* amorphous HfO2 with 6.7 OH per nm², reaction O-[C6H11]* + HfCl4 → O-HfCl3* + [C6H11]Cl at a full inhibitor layer of 3-hexyne (bound by hexyne + H* → C6H11*; 2.5 per nm²), 1.19 nm² cell: HSE06-D3(BJ)//r2SCAN+rVV10 (remark: not checked against measurements; from a constrained structure, not a true saddle; one patch of a glass that a learned potential made) energy of the transition state with respect to the separated reactants 0.72 eV, surface reaction barrier starting from the adsorbed state 2.32 eV
* pristine (100) surface of TiN, reaction [C4H10O3P]* + Ru(PhEt)(Et-chd) → [C4H10O3P]Ru(PhEt)* + Et-chd (Ru(PhEt)(Et-chd) = (1-ethyl-1,4-cyclohexadiene)(ethylbenzene)ruthenium) at a full inhibitor layer of butylphosphonic acid (bound by BuPO3H2 → PC4H10O3* + ½ H2; 5.6 per nm²), less one molecule per cell,, slab cell with a surface area of 1.78 nm²: r2SCAN+rVV10 (remark: not checked against measurements; from a constrained structure, not a true saddle) energy of the transition state with respect to the separated reactants 5.23 eV
* glassy Si₂N₂O, reaction Si-N + HBr → Si-Br + H-N of one molecule with one Si-N bond, single site selected for a low product, r(Si–N) = 1.87 Å, 1 O + 3 N on the attacked Si, 3 Si on the leaving N, angles to the bond 89°/153°: rev-vdW-DF2 on r2SCAN+rVV10 geometries (remark: barely checked against measurements; a learned potential made the glass; probably about 0.2 eV too low, to judge by coupled cluster on molecules) transition-state energy relative to the gas-phase molecule and pristine glass 1.65 eV, activation energy Ea from the lowest-energy pre-reaction state at the bond 1.17 eV
* amorphous SiO₂ with 4.1 OH/nm², reaction [C2H3O2]* + TiCl4 → Cl* + [C2H3O2]TiCl3 at a full inhibitor layer of acetic acid (bound by AcOH + OH* → C2H3O2* + H2O; 3.4 per nm²), less one molecule per cell,, slab cell with a surface area of 1.45 nm²: ωB97M-V//r2SCAN+rVV10 (remark: not checked against measurements; an unconfirmed saddle; one patch of a glass that a learned potential made; the slab has a lower form) energy of the transition state with respect to the separated reactants 0.52 eV, surface reaction barrier starting from the adsorbed state 1.39 eV
* amorphous Al₂O₃ with 7.2 OH/nm², reaction [C6H6N]* + Mo(NtBu)2(NMe2)2 → NMe2* + [C6H6N]Mo(NtBu)2(NMe2) (Mo(NtBu)2(NMe2)2 = bis(tert-butylimido)bis(dimethylamido)molybdenum) at a full inhibitor layer of aniline (bound by aniline + OH* → C6H6N* + H2O; 4.5 per nm²), slab cell with a surface area of 1.11 nm²: HSE06-D3(BJ)//r2SCAN+rVV10 (remark: not checked against measurements; a higher saddle may lie on the way; a surface atom is drawn up, over an unknown barrier; an inhibitor lifts off the surface, over an unknown barrier; from a constrained structure, not a true saddle; includes a rearrangement of the surface; one patch of a glass that a learned potential made; the slab has a lower form; the top may be a constrained point on the way into the layer) energy of the transition state with respect to the separated reactants 2.53 eV
* Ru(0001) (clean surface), reaction [C6H15O3Si]* + Hf(OtBu)4 → OtBu* + [C6H15O3Si]Hf(OtBu)3* (Hf(OtBu)4 = tetrakis(tert-butoxo)hafnium) at a full inhibitor layer of trimethoxy(propyl)silane (bound by Si(nPr)(OMe)3 → SiC6H15O3* + ½ H2; 1.9 per nm²), slab cell with a surface area of 1.57 nm²: r2SCAN+rVV10 (remark: not checked against measurements; a structure isn't fully relaxed; from a constrained structure, not a true saddle) energy of the transition state with respect to the separated reactants 2.19 eV, surface reaction barrier starting from the adsorbed state 3.20 eV
* Mo(110) (clean surface), reaction Mo(cht)(CO)3 → Mo(cht)(CO)2* + CO* (Mo(cht)(CO)3 = tricarbonyl(cycloheptatriene)molybdenum) at a full inhibitor layer of trimethoxy(propyl)silane (bound by Si(nPr)(OMe)3 → SiC5H13O2* + CH2O* + ½ H2; 2.0 per nm²), less one molecule per cell,, slab cell with a surface area of 1.54 nm²: rev-vdW-DF2//r2SCAN+rVV10 (remark: not checked against measurements; a spectator ligand has slipped on or left its metal; an unconfirmed saddle; the inhibitors move aside, over an unknown barrier) energy of the transition state with respect to the separated reactants -5.35 eV, shift of the transition-state energy by the inhibitor, inhibited less uninhibited surface, each at its best site -0.41 eV
* amorphous Si₃N₄ with surface densities of 4.3 NH₂ and 4.3 NH per nm², reaction Ru(C6H6)(chd) → Ru(C6H6)* + chd (Ru(C6H6)(chd) = (benzene)(1,3-cyclohexadiene)ruthenium) at a full inhibitor layer of acetic acid (bound by AcOH + NH2* → C2H3O2* + NH3; 4.3 per nm²), slab cell with a surface area of 1.16 nm²: HSE06-D3(BJ)//r2SCAN+rVV10 (remark: not checked against measurements; from a constrained structure, not a true saddle; its edge-sharing tetrahedra may be unusually reactive; one patch of a glass that a learned potential made; the constraint may raise the top; the slab has a lower form; the true top may be higher) energy of the transition state with respect to the separated reactants 3.05 eV, surface reaction barrier starting from the adsorbed state 3.91 eV, shift of the transition-state energy by the inhibitor, inhibited less uninhibited surface, each at its best site 1.39 eV
* W(110) (clean surface), reaction [C6H13S]* + Hf(NMe2)4 → NMe2* + [C6H13S]Hf(NMe2)3 (Hf(NMe2)4 = tetrakis(dimethylamido)hafnium) at a full inhibitor layer of hexanethiol (bound by HexSH → C6H13S* + ½ H2; 6.1 per nm²), slab cell with a surface area of 1.48 nm²: optB88-vdW//r2SCAN+rVV10 (remark: not checked against measurements; from a constrained structure, not a true saddle) energy of the transition state with respect to the separated reactants 11.34 eV, surface reaction barrier starting from the adsorbed state 11.91 eV
* bare Cu(111), reaction [C4H10O3P]* + MoO2Cl2 → Cl* + [C4H10O3P]MoO2Cl* at a full inhibitor layer of butylphosphonic acid (bound by BuPO3H2 → PC4H10O3* + ½ H2; 5.4 per nm²), 1.48 nm² cell: optB88-vdW//r2SCAN+rVV10 (remark: not checked against measurements; a higher saddle may lie on the way; from a constrained structure, not a true saddle; the top may be a constrained point on the way into the layer) energy of the transition state with respect to the separated reactants 1.25 eV
* amorphous TiO₂ with 4.1 OH/nm², reaction [C2H3O2]* + Ru(tmm)(CO)3 → [C2H3O2]Ru(tmm)(CO)2* + CO (Ru(tmm)(CO)3 = tricarbonyl(trimethylenemethane)ruthenium) at a full inhibitor layer of acetic acid (bound by AcOH + OH* → C2H3O2* + H2O; 4.1 per nm²), less one molecule per cell,, slab cell with a surface area of 1.46 nm²: rev-vdW-DF2//r2SCAN+rVV10 (remark: not checked against measurements; an unconfirmed saddle; one patch of a glass that a learned potential made) energy of the transition state with respect to the separated reactants 1.31 eV, surface reaction barrier starting from the adsorbed state 2.00 eV
* hydrogenated amorphous silicon carbide (SiC:H) with 42% H (modelled as Si40C44H60), reaction Si-C + NH3 → Si-NH2 + H-C of one molecule with one Si-C bond, mean over 3 typical bonds: r2SCAN+rVV10 (remark: barely checked against measurements; the glass is a bond-switching model; probably about 0.2 eV too low, to judge by coupled cluster on molecules) transition-state energy relative to the gas-phase molecule and pristine glass 3.65 eV, activation energy Ea from the lowest-energy pre-reaction state at the bond 3.16 eV
* amorphous MoO3 with 4.1 OH per nm² (a model of molybdenum's native oxide), reaction O-H* + HfCl4 → O-HfCl3* + HCl at a full inhibitor layer of aniline (bound by aniline + OH* → C6H6N* + H2O; 2.7 per nm²), 1.46 nm² cell: HSE06-D3(BJ)//r2SCAN+rVV10 (remark: not checked against measurements; from a constrained structure, not a true saddle; one patch of a glass that a learned potential made) energy of the transition state with respect to the separated reactants -0.61 eV, surface reaction barrier starting from the adsorbed state 0.76 eV, shift of the transition-state energy by the inhibitor, inhibited less uninhibited surface, each at its best site -0.10 eV